Computed values

When CuPdO2 (Pmna) is calculated with r2SCAN meta-GGA, the hole mass (along c) is 1.9 m_e, the hole mass (along a) is 2.0 m_e and the hole mass (along b) is 2.4 m_e.
We ran r2SCAN meta-GGA on PdGaAl (F-43m) and found that its formation energy is -0.54 eV per atom.
When TcO3Cl (P21/c) is calculated with r2SCAN+rVV10, the electron density of states mass is 6.4 m_e, the effective density of conduction states at 300 K is 4.1e+20 per cm³, the distance to the next conduction band is 0.00 eV, the hole mass is 6.5 m_e, the hole density of states mass is 7.3 m_e and the effective density of valence states at 300 K is 5e+20 per cm³.
When Sc2PdPt2Zn (Ibam) is calculated with r2SCAN meta-GGA, the interband ε2 (3 eV) is 14 and the interband ε2 (5 eV) is 8.2.
When CuTeSe2 (Cm) is calculated with r2SCAN+rVV10, the electrons per atom (filled shells, Cu 3d) is 9.7, the band centre from the Fermi level (filled shells, Cu 3d) is -2.34 eV, the electrons per atom (filled shells, Te 5s) is 1.9, the band centre from the Fermi level (filled shells, Te 5s) is -11.54 eV, the electrons per atom (filled shells, Te 5p) is 3.7 and the band centre from the Fermi level (filled shells, Te 5p) is -3.52 eV.
We ran r2SCAN+U on CoFeCrO4 (P4122) and found that its magnetic moment is 0.29 μB per atom. In the lab, CoFeCrO4 (spinel, Fd-3m) shows a saturation moment per atom of 0.143 μB (4 K).
When bismuth(III) telluride (Bi2Te3) (P-3m1) is calculated with r2SCAN+rVV10, the field gradient Vzz (Bi) is 1.99 ×10²¹ V/m², the field gradient's asymmetry (Bi) is 0.00, the quadrupole coupling size (Bi) is 20.3 MHz and the highest NQR line (Bi) is 3.38 MHz.
We ran r2SCAN meta-GGA on Ni7RhPt2 (P-1) and found that its mean Bader basin volume (Ni) is 10.6 Å³, its mean Bader basin volume (Rh) is 13.9 Å³ and its mean Bader basin volume (Pt) is 16.3 Å³.
We ran r2SCAN+rVV10 on Tl3TbTm2Se6 (C2/m) and found that its electron mass (at 6° from a) is 0.79 m_e, its electron mass (along b) is 0.80 m_e and its electron mass (at 6° from the normal to the ab plane) is 0.82 m_e.
We ran r2SCAN meta-GGA on Rb6O(PO4)Cl (F-43m) and found that its field gradient Vzz (Rb) is 9.69 ×10²¹ V/m², its field gradient's asymmetry (Rb) is 0.79, its quadrupole coupling size (Rb) is 31.3 MHz, its highest NQR line (Rb) is 17.2 MHz, its field gradient Vzz (P) is 0.00 ×10²¹ V/m² and its field gradient Vzz (Cl) is 0.00 ×10²¹ V/m².
We ran r2SCAN meta-GGA on Mg2PdPt6 (P42/mnm) and found that its mean interband ε2 from 800 to 2500 nm is 60.
When AgInBi2 (P4/mmm) is calculated with r2SCAN+rVV10, the interband ε2 (3 eV) is 15 and the interband ε2 (5 eV) is 3.5.
We ran r2SCAN meta-GGA on SrLaGaO4 (I4mm) and found that its electron density of states mass is 0.72 m_e, its effective density of conduction states at 300 K is 1.5e+19 per cm³, its distance to the next conduction band is 1.27 eV, its hole mass is 2.5 m_e, its hole density of states mass is 7.7 m_e and its effective density of valence states at 300 K is 5.3e+20 per cm³.
We ran r2SCAN+rVV10 on Sr2InBiN (P4/mmm) and found that its interband ε2 (0.5 eV) is 2.9, its interband ε2 (0.75 eV) is 2.9, its interband ε2 (1 eV) is 5.8, its interband ε2 (1.25 eV) is 9.8, its interband ε2 (1.5 eV) is 17 and its interband ε2 (2 eV) is 21.
When Ni14PtSn (Amm2) is calculated with r2SCAN meta-GGA, the plasma frequency is 4.11 eV, the rms Fermi velocity is 2.79 ×10⁵ m/s, the resistivity times mean free path is 11.5 ×10⁻¹⁶ Ω m², the lowest plasma frequency is 3.94 eV, the highest plasma frequency is 4.39 eV and the resistivity times mean free path along best axis is 10.9 ×10⁻¹⁶ Ω m².
We ran r2SCAN meta-GGA on CaAgZn (C2/m) and found that its colour CIELAB (L*) is 88, its colour CIELAB (a*) is -3, its colour CIELAB (b*) is 0.00 and its colour CIELAB (C*) is 3.
We ran r2SCAN meta-GGA on Ca3Mg2Ag3 (P63/mcm) and found that its field gradient Vzz (Ca) is -0.91 ×10²¹ V/m², its field gradient's asymmetry (Ca) is 0.40, its quadrupole coupling size (Ca) is 0.901 MHz, its highest NQR line (Ca) is 0.190 MHz, its field gradient Vzz (Mg) is -0.29 ×10²¹ V/m² and its field gradient's asymmetry (Mg) is 0.00.
When Ce3Si2S8Cl (C2/c) is calculated with r2SCAN meta-GGA, the mean Bader basin volume (Ce) is 20.3 Å³, the mean Bader basin volume (Si) is 5.2 Å³, the mean Bader basin volume (S) is 28.1 Å³ and the mean Bader basin volume (Cl) is 33.3 Å³.
We ran r2SCAN meta-GGA on Y2MgNi4Sn3 (P-4m2) and found that its electrons per atom (filled shells, Y 4d) is 2.1, its band centre from the Fermi level (filled shells, Y 4d) is -2.17 eV, its electrons per atom (filled shells, Ni 3d) is 9.0, its band centre from the Fermi level (filled shells, Ni 3d) is -1.70 eV, its electrons per atom (filled shells, Sn 5s) is 1.4 and its band centre from the Fermi level (filled shells, Sn 5s) is -7.99 eV.
We ran r2SCAN+rVV10 on LiIn2NpCl6 (C2/m) and found that its volume is 27.2 Å³ per atom.
When Co5Ni (Cm) is calculated with r2SCAN meta-GGA, the magnetisation is 1.77 T and the spin polarisation at Fermi level is -68 %.
We ran r2SCAN+U on Na2Mn3Cl8 (R-3m) and found that its electron effective mass is 3.00 electron masses.
When Sc2VC2 (C2/c) is calculated with r2SCAN meta-GGA (remark: metallic, and in good metals electrons carry most of the heat), the electronic thermal conductivity by Wiedemann Franz at 300 K is 19 W/(m K), the bulk over shear modulus is 1.35, the longitudinal sound speed is 8.33 km/s, the transverse sound speed is 5.09 km/s, the mean sound speed is 5.62 km/s, the Debye temperature is 702 K and the minimum lattice thermal conductivity is 1.8 W/(m K).
We ran HSE06 hybrid DFT on C3H7O5P (P21/c) and found that its calculated least direct gap is 7.03 eV and its calculated band gap with spin-orbit coupling is 6.91 eV.